r2SCAN run on scandium chromium oxide (Sc4Cr2O9) in P-3c1, (0001) slab finished: surface energy σ = 1.51 J/m^2
r2SCAN+rVV10 run on stannite Cu2CdGeTe4, (001) slab finished: surface energy σ = 0.45 J/m^2
r2SCAN run on zirconium niobium mercury carbide (ZrNbHgC) in P6_3mc, (0001) slab finished: surface energy σ = 1.49 J/m^2
r2SCAN run on chalcopyrite-type zinc silicon phosphide, (101) slab finished: surface energy σ = 1.05 J/m^2
r2SCAN run on SrZrGeO5 in C2/c, (100) slab finished: surface energy σ = 0.74 J/m^2
r2SCAN+rVV10 run on silver magnesium gallium sulfide (AgMg2GaS4) in I-42m, (101) slab finished: surface energy σ = 0.77 J/m^2
r2SCAN run on titanium platinum silicide (TiPtSi) in Pnma, (101) slab finished: surface energy σ = 2.29 J/m^2
r2SCAN run on potassium barium bismuth oxide (KBaBi2O6) in I-42m, (001) slab finished: surface energy σ = 0.73 J/m^2
r2SCAN run on La-Mn-Sn compound La3Mn4Sn4 in Immm, (011) slab finished: surface energy σ = 0.90 J/m^2
r2SCAN run on Zr-Ni-Al compound Zr5Ni4Al in P4/m, (100) slab, spin-unpolarized finished: surface energy σ = 2.13 J/m^2
r2SCAN run on iron diboride in Pnma, (100) slab, spin-unpolarized finished: surface energy σ = 2.85 J/m^2
r2SCAN+rVV10 run on Sr8P5I in I-4, (211) slab (remark: may be polar) finished: surface energy σ = 0.79 J/m^2